Simulation summary

| Compound | Space group | Theory | Remark | Excess enthalpy over a mechanical mixture of C2/c AgAsO₃ and C2/c AuAsO₃ [meV per atom] |
|---|---|---|---|---|
| AgAu3As4O12 | C2 | DFT-PBE | doubtful: the cell and its end members may not have kept one structure | 0.592 |